{"formula": "BaAuBi", "sg": "P6_3/mmc, no. 194", "xc": "DFT-PBE", "theoretical energy band gap [eV]": 0.00}
{"formula": "Sc2SeTe2", "case": "two-dimensional structure, bilayer, 0° twist, Te atop Se", "xc": "DFT (LDA)", "theoretical energy band gap [eV]": 0.38}